Simulation summary

formula	case	functional	remark	adsorption energy of the reacted state relative to the gas-phase molecule (negative if exothermic) [eV]
clean p(2×2) Si(100) with tilted (buckled) surface dimers and adsorbed SiHCl3	coverage 0.85 per nm², reacted: split into SiHCl2 (on Si) and Cl (on Si), 1 Si-Cl bond opened	rev-vdW-DF2//r²SCAN+rVV10	the same calculation in r2SCAN+rVV10 missed its lab check; other products may be lower	-2.30